When the point defect Ca_Hf (4-fold site) in Ge2Hf3 (P4/mbm) (1-in-18 replacement) is calculated with HSE06, the mean density of states in a window of roughly ±0.4 eV centred on E_F is 0.437 states/eV per atom.

When Sc3SiZr5 (Fmm2) is calculated with MS-B86bl, the mean density of states in a window of roughly ±0.4 eV centred on E_F is 1.226 states/eV per atom.

We ran PBEsol on the neutral point defect V_O (site 2 of 2) in Co4O8Sr (R-3m) (26-site supercell) and found that its mean density of states in a window of roughly ±0.4 eV centred on E_F is 0.769 states/eV per atom, its electron spin polarization in an energy window around E_F is -45.18 %, its total spin moment per cell is 3.975 μB and its largest atomic spin magnetic moment is 0.444 μB.

We ran BEEF-vdW on B2Ba2CaPt7 (C2/m) and found that its mean density of states in a window of roughly ±0.4 eV centred on E_F is 0.244 states/eV per atom.

We ran PBEsol on O6PbRu2Sn (R3) (remark: doubtful: it relaxed to a cell whose proportions differ from the given one's by over 8%) and found that its mean density of states in a window of roughly ±0.4 eV centred on E_F is 0.684 states/eV per atom, its electron spin polarization in an energy window around E_F is -4.50 % and its largest atomic spin magnetic moment is 0.115 μB.

We ran BEEF-vdW on SnTi2 (P6_3/mmc) and found that its mean density of states in a window of roughly ±0.4 eV centred on E_F is 0.938 states/eV per atom.

We ran r2SCAN on Fe2IrRh3Pt3 (Cm) (remark: not the ground state) and found that its mean density of states in a window of roughly ±0.4 eV centred on E_F is 0.935 states/eV per atom, its electron spin polarization in an energy window around E_F is -1.71 % and its largest atomic spin magnetic moment is 3.471 μB.

When the neutral point defect Ti_In in Fe4InTi (F-43m) (24-site supercell) is calculated with PBEsol (remark: doubtful), the mean density of states in a window of roughly ±0.4 eV centred on E_F is 0.872 states/eV per atom, the electron spin polarization in an energy window around E_F is -6.09 %, the total spin moment per cell is 23.33 μB and the largest atomic spin magnetic moment is 1.708 μB.

We ran HSE06 on the point defect Mg_Sc (11-fold site) in Pt2Sc4Zn (R-3m) (1-in-16 replacement) and found that its mean density of states in a window of roughly ±0.4 eV centred on E_F is 0.530 states/eV per atom.

We ran vdW-DF-cx on Ag3Au2Mg4 (P-3m1) and found that its mean density of states in a window of roughly ±0.4 eV centred on E_F is 0.266 states/eV per atom.

When a neutral Pd vacancy in Pd4Au3Al (I4/mmm) (32-atom cell) is calculated with HSE06, the mean density of states in a window of roughly ±0.4 eV centred on E_F is 0.206 states/eV per atom.

We ran r2SCAN+D3(BJ)-ATM on the neutral point defect V_Se (site 2 of 10) in MoNb2Se10Ta2 (R3m) (45-site supercell) and found that its mean density of states in a window of roughly ±0.4 eV centred on E_F is 0.525 states/eV per atom.